Computed values

The reaction [C4H9O3P]H* + Hf(NMe2)4 → [C4H9O3P]Hf(NMe2)3* + HNMe2 (Hf(NMe2)4 = tetrakis(dimethylamido)hafnium) at a full inhibitor layer of butylphosphonic acid (bound by BuPO3H2 → PC4H10O3* + ½ H2; 5.4 per nm²) on bare Cu(111) (1.48 nm² cell, gas at 10 Pa) was studied in transition-state theory on r2SCAN+rVV10 (remark: not checked against measurements; from a constrained structure, not a true saddle; the final products' energy is unknown; with estimated vibrations), where its log10 of the net rate per site in s⁻¹, ignoring competing reactions (150 °C) equals -33.6, its log10 of the net rate per site in s⁻¹, ignoring competing reactions (250 °C) equals -28.2 and its log10 of the net rate per site in s⁻¹, ignoring competing reactions (350 °C) equals -24.5. Within transition-state theory on rev-vdW-DF2//r2SCAN+rVV10, the reaction iPrOH → OiPr* + H* (by O-H scission; iPrOH = isopropanol) on clean (0001) surface of ruthenium (in-plane cell area 1.01 nm², pressure of the gas 10 Pa) (remark: this method missed its lab check on sticking probabilities; assumes that the H is carried off; with estimated vibrations) is found to have a log10 of the net rate per site in s⁻¹, ignoring competing reactions (150 °C) of 4.3, a log10 of the net rate per site in s⁻¹, ignoring competing reactions (250 °C) of 3.8, a log10 of the net rate per site in s⁻¹, ignoring competing reactions (350 °C) of 3.3 and a log10 of the net rate per site in s⁻¹, ignoring competing reactions (450 °C) of 2.9.